1. Pb$_{2}$ZrTiO$_{6}$ (P4mm): SevenNet-l3i5 (machine-learned potential) volume 14.4 Å³/atom
2. Zr$_{3}$Ge$_{3}$N$_{8}$ (C2), -1% (100) biaxial strain: DFT-LDA hole mass (harmonic mean over directions) 1.020 m_e
3. WMoS$_{2}$Se$_{2}$ (Pm), +2% (001) biaxial strain: r2SCAN+D3(BJ) lattice constant a 5.710 Å, lattice constant b 3.299 Å, lattice constant c 12.65 Å, density 6.995 g/cm³, mean distance to the nearest neighbour 2.456 Å, shortest distance from Mo to its first shell of neighbours 2.420 Å
4. MnPdPt2 (P4mm), on the lattice of MnPdCo2: GGA-PBE computed band gap 0.00 eV
5. ZrWO5 (I4mm): PET-OMAD-S (machine-learned potential) (remark: without LO-TO splitting) highest zone-center phonon frequency 1003 cm-1
6. ScHfFe$_{4}$ (F$\bar{4}$3m), -1.5% (110) biaxial strain: GGA-PBEsol volume 13.2 Å³/atom
7. MgZnO$_{2}$ (P3m1), +1.5% (0001) biaxial strain: GGA-PBEsol mean electron effective mass 0.25 m_e
8. Au$_{4}$InBi (R3), -3% uniaxial deformation along [0001]: GGA-PBEsol volume 20.1 Å³/atom
9. cubic CaTiO$_{3}$: r²SCAN density 3.949 g/cm³, mean distance to the nearest neighbour 2.086 Å, lattice constant a 3.852 Å, mean distance from the Ti site to its 6 nearest neighbours 1.926 Å; vs observed: a = 3.81 Å (perovskite (E2_1), indexed as cubic perovskite type); CaTiO3 (perovskite, Pnma): density = 4.03 g/cm³ (293 K)
10. Hg$_{4}$Se$_{3}$Te (P3m1): r²SCAN volume 31.2 Å³/atom
11. Au$_{2}$Ge$_{2}$Se$_{5}$ (P$\bar{3}$m1): GGA-PBE density 7.990 g/cm³, mean distance to the nearest neighbour 2.739 Å, lattice constant a 3.957 Å, lattice constant c 14.32 Å, mean distance from the Se site to its 6 nearest neighbours 2.802 Å
12. Li2PtIn (F-43m): r²SCAN volume 15.9 Å³/atom